Computed values

PBEsol gives a 2D sheet of TiSe2 a mean in-plane Young's modulus of the sheet of 70.19 N/m.
PBE predicts that a 2D sheet of MgZnCl4 has a mean in-plane Young's modulus of the sheet of 39.00 N/m.
PBEsol predicts that a sheet of SnS has a mean in-plane Young's modulus of the sheet of 49.92 N/m.
MACE-MPA-0 (machine-learned potential) gives a 2D sheet of TaO2 a mean in-plane Young's modulus of the sheet of 204.7 N/m.
PBE predicts that a 2D sheet of SiGeS2Se2 has a mean in-plane Young's modulus of the sheet of 77.95 N/m.
MACE-MPA-0 (machine-learned potential) predicts that a 2D sheet of WS2 has a mean in-plane Young's modulus of the sheet of 85.60 N/m.
PBEsol predicts that a 2D sheet of WO2 has a mean in-plane Young's modulus of the sheet of 246.3 N/m.
PET-OMat-S (machine-learned potential) gives a 2D sheet of As a mean in-plane Young's modulus of the sheet of 34.76 N/m.